DFT results

Task: estimate the Tersoff (force field) result for 3C-SiC [F-43m].
Answer: mixing enthalpy (reference states: C and Si, both in space group Fd-3m) -338.4 meV/atom

Task: estimate the PET-MAD-S 1.6 (machine-learned potential) result for SiC3 [P-4m2] (remark: doubtful: the cell and its end members may not have kept one structure).
Answer: mixing enthalpy (reference states: C and Si, both in space group Fd-3m) 379.0 meV/atom

Task: estimate the PET-MAD-S 1.6 (machine-learned potential) result for Si7C [P-43m].
Answer: mixing enthalpy (reference states: C and Si, both in space group Fd-3m) 164.4 meV/atom

Q: What does DFT-PBE give for Si5C3 [P-43m] (remark: doubtful: it includes the strain energy of another functional's geometry)?
A: The mixing enthalpy (reference states: C and Si, both in space group Fd-3m) is 159.4 meV/atom.